Calculated properties

Electrons in AgAlSiSe4 (space group I-4) was studied in HSE06 + SOC, where its thermoelectric power at 900 K and a carrier density of 1e+18 cm⁻³ equals -549 μV/K, its thermoelectric power at 900 K and a carrier density of 1e+19 cm⁻³ equals -357 μV/K, its thermoelectric power at 900 K and a carrier density of 1e+20 cm⁻³ equals -201 μV/K and its thermoelectric power at 900 K and a carrier density of 1e+21 cm⁻³ equals -111 μV/K.